Calculated properties

Crystal  Space group  System  Functional  Remark  Highest stable charge q [e]  Lowest thermodynamically stable charge state [e]
cubic BAs  -  Mo_B defect  r2SCAN with HSE06 band edges  -  1  -1
ferroelectric LiNbO3  -  S_O defect  HSE06  a further charge may be stable  6  0.00
corundum-type Ga2O3  -  Ag_Ga defect  r2SCAN with HSE06 band edges  -  2  -2
Pb2ZrTiO6  R3m  Si_O defect, Wyckoff position 9b, coordinated by 1 Ti and 1 Zr at 2.05 Å on average  DD-RSH-CAM  a further charge may be stable  4  -2
monoclinic HfO2  P21/c  Bi_Hf defect  HSE06  a further charge may be stable; this method missed its lab check  1  -1
tellurantimony (Sb2Te3)  -  Na_Sb defect  HSE06  a further charge may be stable; this method missed its lab check  0.00  -2
α-As2Se3  -  C_Se defect, 4e site, 2-fold As coordination, ⟨d⟩ = 2.41 Å  HSE06  a further charge may be stable; a lower state may be missing  0.00  -2
zinc-blende GaAs  F-43m  interstitial Cl  HSE06  a lower state may be missing; this method missed its lab check  1  -1
ordered Hf0.5Zr0.5O2  P-1  Ta_i defect, chemically ordered alloy  HSE06  a lower state may be missing; a further charge may be stable; this method missed its lab check  5  0.00
ZnInGaO4  R3m  Li_i defect  HSE06  a lower state may be missing; this method missed its lab check  1  0.00
Y3Al5O12 garnet  -  Ni_Al defect, lattice site of multiplicity 16 and Wyckoff letter a, bonded to 6 O, bond lengths averaging 1.92 Å  HSE06  this method missed its lab check  1  -1
alpha-Si3N4  -  Mg_Si defect, 6c site, 4-fold coordinated by nitrogen, average site–N distance 1.73 Å  HSE06  a further charge may be stable  0.00  -2